Calculated properties

Compound, Symmetry, Theory, Remark, net magnetic moment μ [μ_B/atom]
Mg4Hg2CdGa, I4/mcm, r2SCAN meta-GGA, -, 0.0
Cu3Zn2AsO6, R-3c, r2SCAN meta-GGA, -, 0.0
Lu3BiIn4Te6Se2, R-3m, r2SCAN meta-GGA, -, 0.0
Ba2AgP, R-3m, r2SCAN+rVV10, -, 0.0
Ti4Be5Si3, Pm, r2SCAN meta-GGA, -, 0.0
Cs3Bi2V3O12, R-3c, r2SCAN meta-GGA, -, 0.0
W5Pd2Si10Bi2, I4/mmm, r2SCAN meta-GGA, -, 0.0
α-titanium nitride bromide, Pmmn, r2SCAN+rVV10, -, 0.0
bilayer Ruddlesden–Popper La327, Cmcm, r2SCAN+U, the magnetic order is undecided, 0.2
Li6Hf2Zr5TiNi8In6Pb2, R3m, HSE06 hybrid DFT, -, 0.0
Fe3Ni, Cmmm, r2SCAN meta-GGA, -, 2.2
BeBCN3, P1, rev-vdW-DF2, -, 0.0
LiCdAl3Sb4, P-42m, r2SCAN+rVV10, -, 0.0
CuSc3O5, Pbam, r2SCAN+U, -, 0.0
TlHg3Cd3GeAs3S12, R3, r2SCAN+rVV10, -, 0.0
TaMoCN, Cm, r2SCAN meta-GGA, -, 0.0